Formula	Symmetry	Case	Functional	Result
CdZnGe2O6	R3, No. 146	-	SevenNet-l3i5 (machine-learned potential)	formation energy from the elements -1.48 eV per atom
ordered AlSe0.5S0.5	P-6m2, No. 187	-	PBE+D3(BJ)	cell length a 3.636 Å; c 15.99 Å; volumetric mass density 2.994 g cm⁻³; average distance from each atom to its closest neighbor 2.382 Å; shortest Se–neighbor distance in the first coordination shell 2.427 Å; largest Se–ligand distance in the first coordination shell 2.427 Å
Y2ScTiO6	I4/m	-	DFT (PBE)	density of states at the Fermi level 0.440 states/eV per atom; electron spin polarization in an energy window around EF 80.52 %; highest spin magnetic moment among all atomic sites 0.406 μB
Sn3S5Se	P3m1, No. 156	-0.75% biaxial strain in the (0001) plane	PBE+D3(BJ)	volume per atom 22.8 Å^3/atom